Computed values

With ωB97X-D3(BJ), we obtain for the gas-phase insertion BCl3 + SiCl2 → BCl2SiCl3 a Hirshfeld atomic charge q(B) in the product of 0.06 e and a Hirshfeld atomic charge q(Si) in the product of 0.27 e.